First-principles data

With optB88-vdW, we obtain for full-Heusler CrCo$_2$Al ((001) biaxial strain, ε = +1%) a DOS near E$_F$ (about ±0.2 eV) of 1.034 states/eV per atom, a mean Fermi velocity ⟨v$_F$⟩ of 1.187 10⁵ m/s, a spin polarization near the Fermi level of 99.13 %, a largest atomic spin magnetic moment of 1.542 μ_B, an E$_{strained}$ − E$_{unstrained}$ of 1.496 meV/atom and a direction-averaged in-plane stress σ$_{ip}$ (positive for tension) of 2.004 GPa. Calculations on La4Mg3Ga [R-3m] (at 1 GPa) with vdW-DF2 yield a DOS near E$_F$ (about ±0.2 eV) of 1.075 states/eV per atom. Calculations on cubic Laves phase NbCr$_2$ (under uniaxial strain of +2.4% in the [110] direction, other dimensions fixed) with AM05 yield a DOS near E$_F$ (about ±0.2 eV) of 1.190 states/eV per atom. Calculations on Ir6SiGe [I-42m] (+2.25% uniaxial strain along [001], other dimensions held) with r2SCAN yield a DOS near E$_F$ (about ±0.2 eV) of 0.554 states/eV per atom, an E$_{strained}$ − E$_{unstrained}$ of 11.01 meV/atom and a uniaxial stress (tension positive) of 10.81 GPa.